Simulation summary

Compound, Method, Remark, Result
isolated Hf adatom on Ru(10-10), transition-state theory on RPBE with PBEsol's prefactor, "the same calculation in r2SCAN+rVV10 missed its lab check on barriers; the program warned about an electronic state; the slab's magnetism may be an artefact; only a scale, as the barrier is under 3 kT", single-path hopping rate in the most favorable direction at 25 °C 1e+11 s⁻¹; single-path hopping rate in the most favorable direction at 100 °C 1.8e+11 s⁻¹; single-path hopping rate in the most favorable direction at 250 °C 3.4e+11 s⁻¹; single-path hopping rate in the most favorable direction at 400 °C 4.8e+11 s⁻¹
single manganese adatom on tungsten (110) subjected to 1.5% in-plane biaxial compression, transition-state theory on PBEsol with r²SCAN+rVV10's prefactor, not checked against measurements, single-path hopping rate in the most favorable direction at 25 °C 220000 s⁻¹; single-path hopping rate in the most favorable direction at 100 °C 5.8e+06 s⁻¹; single-path hopping rate in the most favorable direction at 250 °C 2.4e+08 s⁻¹; single-path hopping rate in the most favorable direction at 400 °C 1.9e+09 s⁻¹
isolated Cr adatom on Ni(100), transition-state theory on RPBE, the same calculation in r2SCAN+rVV10 missed its lab check on barriers, single-path hopping rate in the most favorable direction at 25 °C 210000 s⁻¹; single-path hopping rate in the most favorable direction at 100 °C 5.7e+06 s⁻¹; single-path hopping rate in the most favorable direction at 250 °C 2.5e+08 s⁻¹; single-path hopping rate in the most favorable direction at 400 °C 2e+09 s⁻¹
single Co adatom on Al(111) with 0.25 ML Mo substituted into the top layer, transition-state theory on RPBE with PBEsol's prefactor, "not checked against measurements; the adatom is metastable, as it's lower once it enters or rearranges the surface; the adatom is partly embedded, or the surface buckles under it; functionals disagree on its spin; the added element's arrangement is assumed", single-path hopping rate in the most favorable direction at 25 °C 0.00035 s⁻¹; single-path hopping rate in the most favorable direction at 100 °C 0.65 s⁻¹; single-path hopping rate in the most favorable direction at 250 °C 3400 s⁻¹; single-path hopping rate in the most favorable direction at 400 °C 390000 s⁻¹
isolated Re adatom on Rh(100), transition-state theory on PBEsol with r²SCAN+rVV10's prefactor, "the same calculation in r2SCAN+rVV10 missed its lab check on barriers; the adatom is metastable, as it's lower once it enters or rearranges the surface", single-path hopping rate in the most favorable direction at 25 °C 8.8e-16 s⁻¹; single-path hopping rate in the most favorable direction at 100 °C 3e-10 s⁻¹; single-path hopping rate in the most favorable direction at 250 °C 0.00061 s⁻¹; single-path hopping rate in the most favorable direction at 400 °C 1.9 s⁻¹
isolated Zr adatom on a 1T-HfS₂ monolayer, transition-state theory on HSE06//r²SCAN+rVV10 with r²SCAN+rVV10's prefactor, the same calculation in r2SCAN+rVV10 missed its lab check on barriers; assumes that the spin changes freely along the path, single-path hopping rate in the most favorable direction at 25 °C 7e-07 s⁻¹; single-path hopping rate in the most favorable direction at 100 °C 0.0042 s⁻¹; single-path hopping rate in the most favorable direction at 250 °C 83 s⁻¹; single-path hopping rate in the most favorable direction at 400 °C 20000 s⁻¹
isolated Pb adatom on a 1T-ZrS₂ monolayer, transition-state theory on r²SCAN+rVV10, this method missed its lab check on barriers; may depend on the cell and k-mesh, single-path hopping rate in the most favorable direction at 25 °C 240000 s⁻¹; single-path hopping rate in the most favorable direction at 100 °C 5.7e+06 s⁻¹; single-path hopping rate in the most favorable direction at 250 °C 2.1e+08 s⁻¹; single-path hopping rate in the most favorable direction at 400 °C 1.6e+09 s⁻¹
individual copper adatom on a two-monolayer pseudomorphic ruthenium film on Pt(111), transition-state theory on RPBE with r²SCAN+rVV10's prefactor, not checked against measurements; the added element's arrangement is assumed, single-path hopping rate in the most favorable direction at 25 °C 5.2e+10 s⁻¹; single-path hopping rate in the most favorable direction at 100 °C 1.1e+11 s⁻¹